DFT results

trigonal ZnMgO<sub>2</sub> [No. 156], ordering with P3m1 symmetry, 17% of pairs unlike
functional: WC
remark: doubtful: it includes the strain energy of another functional's geometry
energy relative to the P3m1 ordering with 33% unlike pairs: 2.312 meV/atom